DFT results

Within HLE17, a monoclinic manganese(II) pyroarsenate(1 1 0) slab (C2/m) (5.2 Å thin film) (remark: not the ground state) is found to have an E_vac − E_CBM of 5.59 eV.